Calculated properties

We ran PBE+D3(BJ) on a sheet of InGaS2 (R3m) (1 layer) and found that its cleavage energy is 0.30 J/m².
We ran EAM (force field) on the (001) surface plane of B33 NiZr (Cmcm, #63) (4.0 Å thick layer) and found that its surface energy is 2.06 J/m².
When the (010) surface plane of gamma-O₇Si₂Y₂ (16.2 Å thick layer) is calculated with DFT (PBE) (remark: doubtful: it includes the strain energy of another functional's geometry), the surface energy is 0.93 J/m².
When the (110) surface plane of PdPtSi₂ (Pmc2₁, #26) (9.2 Å thick layer) is calculated with DFT (PBEsol), the computed band gap is 0.00 eV.